Simulation summary

formula	case	method	remark	vertical position with respect to the top non-H surface atom prior to adsorption [Å]
clean m-HfO2(-111)	F atom (bonded to Cl, and to Hf of the surface; F-Cl 1.85 Å, F-surface Hf 2.29 Å) of intact adsorbed ClF3, adsorption density 0.76 nm⁻²	r²SCAN+rVV10	at best metastable, as a reacted form is lower	1.2
Ru(0001) slab with H adatoms in threefold fcc sites at full monolayer coverage	O atom (in C8H21HfO4; bonded to C and Hf; O-C 1.41 Å, O-Hf 1.94 Å; one of 2 alike) of reacted Hf(OEt)4 (turned into C8H21HfO4 (with H from the slab, on Ru)), adsorption density 0.63 nm⁻²	r²SCAN+rVV10	other products may be lower	3.8
(2×2)-O_fcc/Ir(111) at θ_O = 0.25	Cl atom (bonded to Mo, and to Ir of the surface; Cl-Mo 2.64 Å, Cl-surface Ir 2.43 Å) of intact adsorbed MoOCl4, adsorption density 0.98 nm⁻²	r²SCAN+rVV10	at best metastable, as a reacted form is lower	1.2
hydroxyl-covered hexagonal La2O3(0001) bearing 10.0 OH groups per square nanometer	Hf atom (in C7H12HfNO; bonded to O, N and 5 C, and to 3 O of the surface) of the adsorbed product of the step O-Hf(C5H5)(NMe2)2* + H2O → O-Hf(C5H5)(NMe2)(OH)* + HNMe2 (earlier: HfCp(NMe2)3 binds at O-H and loses NMe2 as HNMe2), adsorption density 0.83 nm⁻²	r²SCAN+rVV10	one of several forms of this termination; the surface is metastable, as it has a lower form; the product may have lower forms	1.0